Crystal; Symmetry; Case; Method; Remark; net unpaired spin on all hafnium atoms combined [electrons]; net unpaired spin on all oxygen atoms combined [electrons]; net unpaired spin on all yttrium atoms combined [electrons]
polar orthorhombic hafnium oxide; #29; complex formed by a substitutional Y impurity at the Hf site and an O vacancy, charge state +2, total spin 1/2, O site with CN = 3 (avg. O–Hf 2.10 Å), point group ≈ C1; HSE06 hybrid DFT; the electron may be partly the host's own; -0.03; 1.04; 0.00